formula	case	theory	remark	adsorption energy of the intact molecule, negative when bound [eV]
amorphous Si3N4 with 4.3×10¹⁴ cm⁻² NH2 and 4.3×10¹⁴ cm⁻² NH	(cyclopentadienyl)tris(dimethylamido)hafnium adsorbed on a full inhibitor layer of acetylacetone (enol) (bound by Hacac + NH2* → C5H7O2* + NH3; 3.4 per nm²), less one molecule per cell,, 1.16 nm² supercell	optB88-vdW//r2SCAN+rVV10	not checked against measurements; one patch of a glass that a learned potential made; the slab has a lower form	-1.16
a-HfO2 (6.7 OH/nm²)	(cyclopentadienyl)tris(dimethylamido)hafnium adsorbed on a full inhibitor layer of (dimethylamino)trimethylsilane (bound by SiMe3(NMe2) + H* → SiC3H9* + C2H7N; 2.5 per nm²), less one molecule per cell,, 1.19 nm² supercell	r2SCAN+rVV10	not checked against measurements; one patch of a glass that a learned potential made	-1.13
a-Al2O3 (7.2 OH/nm²)	bis(ethylcyclopentadienyl)ruthenium adsorbed on a full inhibitor layer of acetic acid (bound by AcOH + OH* → C2H3O2* + H2O; 5.4 per nm²), 1.11 nm² supercell	optB88-vdW//r2SCAN+rVV10	not checked against measurements; crowded by its periodic images; one patch of a glass that a learned potential made; the reference layer relaxed to a lower form; the slab has a lower form	-1.05
a-SiO2 (4.1 OH/nm²)	(dimethylamino)dimethyl(3,3,3-trifluoropropyl)silane adsorbed, 1.45 nm² supercell	r2SCAN+rVV10	not checked against measurements; one patch of a glass that a learned potential made; the slab has a lower form	-1.16
clean TiN(100)	1,3-dimethylimidazol-2-ylidene adsorbed, 1.16 nm² supercell	RPBE//r2SCAN+rVV10	not checked against measurements	-0.22
clean (0001) surface of ruthenium	bis(ethylcyclopentadienyl)ruthenium adsorbed on a full inhibitor layer of diethyl disulfide (bound by Et2S2 → 2 C2H5S*; 2.5 per nm²), less one molecule per cell,, 1.57 nm² supercell	rev-vdW-DF2//r2SCAN+rVV10	not checked against measurements	-0.97
clean (110) surface of tungsten	tricarbonyl(cycloheptatriene)molybdenum adsorbed on a full inhibitor layer of 3-hexyne (bound by hexyne → C6H9* + ½ H2; 3.4 per nm²), less one molecule per cell,, 1.48 nm² supercell	rev-vdW-DF2//r2SCAN+rVV10	not checked against measurements; it binds more strongly between the inhibitors	-0.57
wurtzite-type CoO(0001) surface with a bridging OH coverage of 5.7 nm⁻² (model of the native oxide of Co)	tetraisopropoxohafnium adsorbed, 1.40 nm² supercell	r2SCAN+rVV10	not checked against measurements; includes a rearrangement of the surface	-3.03
bare Cu(111)	tetrakis(dimethylamido)molybdenum adsorbed, 0.88 nm² cell	rev-vdW-DF2//r2SCAN+rVV10	this method missed its lab check on desorption; crowded by its periodic images	-1.20
clean (110) surface of molybdenum	tricarbonyl(trimethylenemethane)ruthenium adsorbed on a full inhibitor layer of trimethoxy(propyl)silane (bound by Si(nPr)(OMe)3 → SiC5H13O2* + CH2O* + ½ H2; 2.0 per nm²), 1.54 nm² supercell	rev-vdW-DF2//r2SCAN+rVV10	not checked against measurements	-0.59
amorphous MoO3 with 4.1 OH per nm² (a model of molybdenum's native oxide)	bis(cyclopentadienyl)dihydridomolybdenum adsorbed, 1.46 nm² cell	HSE06-D3(BJ)//r2SCAN+rVV10	not checked against measurements; one patch of a glass that a learned potential made	-2.42
bare Co(0001)	MoO2Cl2 adsorbed on a full inhibitor layer of acetic acid (bound by AcOH → C2H3O2* + ½ H2; 6.8 per nm²), less one molecule per cell,, 1.47 nm² cell	rev-vdW-DF2//r2SCAN+rVV10	not checked against measurements; the inhibitors move aside, over an unknown barrier	-1.24